When orthorhombic TiTaMo$_{4}$ [Amm2] is calculated with r2SCAN (remark: doubtful: it includes the strain energy of another functional's geometry), the formation energy per atom is -0.12 eV per atom.
When cubic GaSn [Pm$\bar{3}$m] is calculated with PBE, the formation energy per atom is 0.06 eV per atom.